[r2SCAN with HSE06's shift] amorphous In58Zn42 oxide (remark: a learned potential made the glass): n at 633 nm = 2.162
[r2SCAN+rVV10] silicon-carbon glass (37 at.% Si and 63 at.% C, ρ = 2.632 g/cm³) (remark: a learned potential made the glass): elastic modulus = 249 GPa, avg. bond length = 1.819 Å, energy of formation from the elements = 0.399 eV/atom, hydrostatic pressure P = -3.5 GPa
[r2SCAN+rVV10] Al0.83Ti0.17Ox glass (remark: a learned potential made the glass): dens. = 3.376 g/cm³, elastic modulus = 161 GPa, mean cationic coordination number ⟨CN⟩ = 4.83, avg. bond length = 1.839 Å, energy of formation from the elements = -3.24 eV/atom
[r2SCAN with HSE06's shift] Te0.63Sb0.37 glass (remark: a learned potential made the glass; this method failed a lab check: Tauc gap, between like materials): calculated optical band gap (Tauc) = 0.703 eV
[HSE06 hybrid DFT] Te0.412Se0.338Ge0.25 glass (remark: a learned potential made the glass): calculated electronic band gap ignoring tail states = 1.60 eV
[r2SCAN meta-GGA] Ge0.31Te0.31As0.25Sb0.13 glass (remark: a learned potential made the glass): εs = 28.1
[r2SCAN+rVV10] amorphous Ge7Te77S16 (remark: a learned potential made the glass): dens. = 5.231 g/cm³, elastic modulus = 18.6 GPa, mean coordination = 2.30, avg. bond length = 2.682 Å, energy of formation from the elements = 0.0526 eV/atom
[r2SCAN with HSE06's shift] Sb0.49Se0.42As0.09 glass (remark: a learned potential made the glass; this method failed a lab check: Tauc gap, between like materials): calculated optical band gap (Tauc) = 0.893 eV
[r2SCAN with HSE06's shift] ZrTiOx glass (Zr:Ti = 82:18) (remark: a learned potential made the glass): calculated optical band gap (Tauc) = 4.44 eV, n at 633 nm = 2.217
[r2SCAN+rVV10] HfTeOx glass (Hf:Te = 40:60) (remark: a learned potential made the glass): dens. = 6.581 g/cm³, elastic modulus = 66.0 GPa, mean cationic coordination number ⟨CN⟩ = 4.82, avg. bond length = 2.029 Å, energy of formation from the elements = -2.14 eV/atom
[r2SCAN with HSE06's shift] Se0.39Sb0.38Ge0.23 glass (remark: a learned potential made the glass): n at 1550 nm = 4.324
[r2SCAN meta-GGA] Si0.63Al0.15Sr0.12Li0.1Ox glass (remark: a learned potential made the glass): εs = 5.80
[r2SCAN meta-GGA] amorphous Al60Si40 oxynitride with 17% N (remark: a learned potential made the glass): form. energy = -2.665 eV/atom
[r2SCAN with HSE06's shift] Zn0.73Hf0.2Ga0.07Ox glass (remark: a learned potential made the glass): n at 633 nm = 1.993
[r2SCAN meta-GGA] Nb0.62Ti0.2Al0.11Si0.07Ox glass (remark: a learned potential made the glass): εs = 23.2
[r2SCAN with HSE06's shift] zirconium hafnium oxynitride glass (Zr0.91Hf0.09O1.106N0.596) (remark: a learned potential made the glass): calculated optical band gap (Tauc) = 3.31 eV, n at 633 nm = 2.477
[r2SCAN+rVV10] Al0.4Sn0.35Zn0.25Ox glass (remark: a learned potential made the glass): dens. = 5.233 g/cm³, elastic modulus = 136 GPa, mean cationic coordination number ⟨CN⟩ = 5.05, avg. bond length = 1.958 Å, energy of formation from the elements = -2.29 eV/atom
[r2SCAN with HSE06's shift] Zr0.56La0.44Ox glass (remark: a learned potential made the glass): calculated optical band gap (Tauc) = 5.29 eV, n at 633 nm = 2.129
[r2SCAN with HSE06's shift] amorphous Si50B34Ba16 oxide (remark: a learned potential made the glass): calculated optical band gap (Tauc) = 6.72 eV, n at 633 nm = 1.553
[r2SCAN meta-GGA] Si0.61Al0.27B0.12Ox glass (remark: a learned potential made the glass): εs = 4.44
[r2SCAN+rVV10] amorphous Al60Sr26B14 oxynitride with 5% N (remark: a learned potential made the glass): avg. bond length = 2.059 Å, energy of formation from the elements = -3.06 eV/atom
[r2SCAN+rVV10] Zr0.68Ti0.13Al0.12Hf0.07Ox glass (remark: a learned potential made the glass): dens. = 5.469 g/cm³, elastic modulus = 139 GPa, mean cationic coordination number ⟨CN⟩ = 6.31, avg. bond length = 2.085 Å, energy of formation from the elements = -3.57 eV/atom
[r2SCAN+rVV10] amorphous Ge27Sb20As13Se40 (remark: a learned potential made the glass): dens. = 4.979 g/cm³, elastic modulus = 25.8 GPa, mean coordination = 2.90, avg. bond length = 2.539 Å, energy of formation from the elements = -0.0665 eV/atom
[r2SCAN with HSE06's shift] Ge0.44S0.39Te0.17 glass (remark: a learned potential made the glass; this method failed a lab check: Tauc gap, between like materials): calculated optical band gap (Tauc) = 0.924 eV
[r2SCAN+rVV10] Si0.59Ba0.2Al0.13Zr0.08Ox glass (remark: a learned potential made the glass): dens. = 3.360 g/cm³, elastic modulus = 69.8 GPa, mean cationic coordination number ⟨CN⟩ = 4.88, avg. bond length = 2.074 Å, energy of formation from the elements = -3.16 eV/atom
[r2SCAN meta-GGA] Zn0.62Ga0.22Hf0.16Ox glass (remark: a learned potential made the glass): εs = 13.7
[r2SCAN meta-GGA] Si0.56P0.24B0.2Ox glass (remark: a learned potential made the glass): εs = 4.28
[r2SCAN meta-GGA] Si0.91La0.09Ox glass (remark: a learned potential made the glass): εs = 5.35
[r2SCAN meta-GGA] amorphous Al52Si48 oxide (remark: a learned potential made the glass): calculated band gap (tail states included) = 4.51 eV
[r2SCAN with HSE06's shift] Al0.38Zr0.24Ta0.21Nb0.17Ox glass (remark: a learned potential made the glass): calculated optical band gap (Tauc) = 4.52 eV, n at 633 nm = 2.039
[HSE06 hybrid DFT] amorphous Si39Sr39Ta22 oxynitride with 37% N (remark: a learned potential made the glass): calculated band gap (tail states included) = 3.78 eV
[r2SCAN meta-GGA] silicon-carbon-nitrogen glass (54 at.% Si, 13 at.% C and 33 at.% N, ρ = 2.894 g/cm³) (remark: a learned potential made the glass): εs = 13.5